Calculations on an Au monomer on the bare TiN(111) surface with Ti termination with rev-vdW-DF2 (remark: the program warned about an electronic state) yield a nearest Ti neighbor distance in the transition-state geometry of the most favorable hop of 2.58 angstrom, an adatom z coordinate at the saddle point of the easiest hop, with the clean surface's topmost atom at z = 0 of 2.05 angstrom, a QTAIM (Bader) charge at the saddle point of the lowest-barrier hop of -0.84 e and an abs(ms) of the adatom from Hirshfeld partitioning, saddle point of the lowest-barrier hop of 0.10 μB.